Computed values

compound; space group; system; method; result; experimental value
monoclinic NiAu2AgSn4; No. 10; -; DFT (PBEsol); "density 10.32 g/cm³; mean distance to the nearest neighbour 2.674 Å; lattice constant a 5.440 Å; lattice constant b 4.162 Å; lattice constant c 7.361 Å; β of the conventional cell 91.11 °"; -
body-centered cubic W; -; -; r2SCAN meta-GGA; "density 19.11 g/cm³; mean distance to the nearest neighbour 2.748 Å; lattice constant a 3.173 Å; shortest distance from W to another atom 2.748 Å"; density = 19.3 g/cm³ (bcc, wire), a = 3.17 Å (bcc, 298 K)
pentlandite Co9S8; -; -1% biaxial strain in the (001) plane; r2SCAN meta-GGA; "density 5.770 g/cm³; mean distance to the nearest neighbour 2.118 Å; shortest distance from S to its first shell of neighbours 2.071 Å; longest distance from S to its first shell of neighbours 2.350 Å; strain normal to the (001) plane 0.775 %"; unstrained Co9S8 (pentlandite, Fm-3m): density = 5.34 g/cm³ (X-ray cell)
NiAs-type CrTe; -; spins alternating (10-10) planes; DFT (PBEsol); "density 7.027 g/cm³; mean distance to the nearest neighbour 2.768 Å"; -
δ-HAlO2; No. 58; -; DFT (PBEsol); "density 3.593 g/cm³; mean distance to the nearest neighbour 1.387 Å; lattice constant a 4.161 Å; lattice constant b 4.693 Å; lattice constant c 2.840 Å; shortest distance from Al to another atom 1.914 Å"; HAlO2 (orthorhombic): density = 3.44 g/cm³
cubic YF3; No. 221; -; DFT (PBEsol); "density 2.983 g/cm³; mean distance to the nearest neighbour 2.165 Å; lattice constant a 4.331 Å; mean distance from the Y site to its 6 nearest neighbours 2.165 Å"; YF3 (orthorhombic YF3 type, Pnma): density = 5.069 g/cm³ (X-ray density, X-ray diffraction)
dhcp Au; -; -; DFT (PBEsol); "density 19.25 g/cm³; mean distance to the nearest neighbour 2.876 Å; lattice constant a 2.876 Å; lattice constant c 9.491 Å; mean distance from the Au site to its 12 nearest neighbours 2.886 Å"; Au (native gold, Fm-3m): density = 19.3 g/cm³
trigonal Sn3C2Ge; No. 156; -; DFT (PBE); "density 6.171 g/cm³; mean distance to the nearest neighbour 2.285 Å; lattice constant a 3.796 Å; lattice constant c 9.763 Å; mean distance from the Sn site to its first shell of neighbours 2.271 Å"; -
cubic Al3InP4; No. 215; -; DFT (PBE); "density 3.004 g/cm³; mean distance to the nearest neighbour 2.414 Å; lattice constant a 5.612 Å; mean distance from the P site to its 4 nearest neighbours 2.432 Å"; -
trigonal HfNbCN; No. 156; -; DFT (PBE); "density 10.69 g/cm³; mean distance to the nearest neighbour 2.241 Å; lattice constant a 3.130 Å; lattice constant c 5.444 Å; mean distance from the Hf site to its 6 nearest neighbours 2.284 Å"; -
Hf2Ag; I4/mmm; -; DFT-LDA; "density 13.36 g/cm³; mean distance to the nearest neighbour 2.939 Å; lattice constant a 3.145 Å; mean distance from the Hf site to its 12 nearest neighbours 3.025 Å"; -
rhombohedral BiAlO3; No. 160; at 2.5 GPa; DFT (PBE); "density 8.341 g/cm³; mean distance to the nearest neighbour 1.954 Å; shortest distance from Bi to another atom 2.285 Å"; BiAlO3 (perovskite, R3c) at ambient pressure: density = 8.201 g/cm³ (from unit-cell volume)